* L12 Pt3In (Pm-3m), Fe substituting for In, 1 in 8: GGA-PBEsol ΔE<sub>sub</sub> 0.9 eV
* monoclinic AsIn<sub>6</sub>P<sub>4</sub>Sb (C2, No. 5), neutral O interstitial (O<sub>i</sub>), 36-atom cell: r2SCAN meta-GGA maximum host-atom displacement 0.629 angstrom
* PbTe2 (Pnnm): rev-vdW-DF2 heat of formation -0.2 eV atom⁻¹
* trigonal Mn<sub>2</sub>S<sub>6</sub>Ti (P-3m1, No. 164), P substituting for S (P<sub>S</sub>) (site 2 of 3), 1 in 24: PET-OMat-S (machine-learned potential) (remark: doubtful: it includes the strain energy of another functional's geometry) ΔE<sub>sub</sub> 1.2 eV
* Ta3W3C2N4 (P3m1), O substituting for N (site 3 of 4), 1 in 16: r²SCAN+rVV10 average DOS within approximately ±0.4 eV of the Fermi level 0.227 states/eV per atom
* orthorhombic RhTa (Pmma, No. 51), (100) face, 6.8 Å film: WC average DOS within approximately ±0.2 eV of the Fermi level 1.258 states/eV per atom
* cubic F<sub>6</sub>FrMnRb (F-43m, No. 216), (110) face, 12.5 Å film: HSE06 hybrid DFT largest single-site spin moment (m<sub>max</sub>) 2.661 μB
* Y2Zn4GaAl3 (P-4m2), neutral Y vacancy, 30-atom cell: MVS average DOS within approximately ±0.4 eV of the Fermi level 0.290 states/eV per atom
* Mg8SiSn3, (111) film, about 12 Å thick, with Zn for the outermost Mg: DFT-LDA E<sub>vac</sub> − E<sub>F</sub> 4.8 eV
* tetragonal GePd<sub>3</sub> (I4/mcm, No. 140): HSEsol average DOS within approximately ±0.4 eV of the Fermi level 0.188 states/eV per atom
* orthorhombic CuRh<sub>5</sub>Y<sub>6</sub> (Cmmm, No. 65): GGA-PBEsol Debye temperature from elastic wave velocities 266.5 K
* hexagonal B<sub>4</sub>Ir<sub>3</sub>Pu<sub>2</sub>Rh<sub>3</sub> (P6/mmm, No. 191), neutral missing B atom (v<sub>B</sub>) (next to 6 Ir), 24-atom cell: DFT-LDA average DOS within approximately ±0.4 eV of the Fermi level 1.152 states/eV per atom, spin polarisation of the electronic states near the Fermi level 73.91 %, total spin moment m<sub>s</sub> of the cell 20.52 μB, largest single-site spin moment (m<sub>max</sub>) 4.788 μB